Computed values

Calculations on a Zn atom (neighbours O at 1.83, 1.88 and 1.97 Å; nearest metal Zn at 2.80 Å; 2.24 Å from the defect) at interstitial H (charge +1; as a hydroxyl; nearest metals Zn at 2.2 Å, Ga at 2.4 Å, Zn at 2.6 Å, Zn at 2.7 Å and In at 2.7 Å) in amorphous InGaZnO4 (cooled at 270 K/ps) with HSE06 on r2SCAN geometries (remark: such values missed their lab check; a learned potential made the glass) yield a QCC C_Q for Zn-67 of 50.5 MHz and an asymmetry parameter of the nuclear quadrupole interaction of 0.66.

With r2SCAN ΔSCF on r2SCAN+rVV10 geometries, we obtain for an O atom (in C4H11OSi; bonded to C and Si; accepting 2 H bonds from O) of the adsorbed product of the step O-H* + SiMe3(OEt) → O-SiMe2(OEt)* + CH4 on α-cristobalite SiO2(101) with 4.9 single silanols per nm² (coverage 0.61 per nm²) (remark: its lab check passed, but had no case like this; the product may have lower forms) a BE(O 1s) relative to E_vac of the surface prior to adsorption (single-line experimental calibration) of 538.32 eV, a binding energy offset of the oxygen 1s photoemission peak from the substrate's own peak of 0.35 eV, an initial-state O 1s chemical shift referenced to the substrate signal of 0.58 eV and a final-state contribution to the O 1s core-level shift relative to the substrate peak of -0.23 eV.